Calculated properties

Q: What does CCSD(T)//ωB97X-D3(BJ) give for the gas-phase dissociative electron attachment e⁻ + CH3CF2 → CF2 + CH3⁻ (parent molecule: 1,1-difluoroethyl radical) (remark: not checked against measurements)?
A: The thermochemical onset at 0 K is 2.42 eV.